Computed values

| Crystal | Space group | Method | Remark | Energy of mixing from NaGaS2 and LiGaS2 in the I-42d structure [meV/atom] |
|---|---|---|---|---|
| NaLiGa₂S₄ | I-4, No. 82 | PW91 | doubtful: the cell and its end members may not have kept one structure | 18.79 |